Crystal	Space group	Case	Functional	Lattice constant a [Å]	Lattice constant b [Å]	Lattice constant c [Å]	Density [g/cm³]	Mean distance to the nearest neighbour [Å]	Shortest distance from W to its first shell of neighbours [Å]
Sr2LaWO6	C2/m, monoclinic	-0.5% biaxial strain in the (001) plane	r²SCAN	10.08	5.915	6.035	6.590	2.130	1.969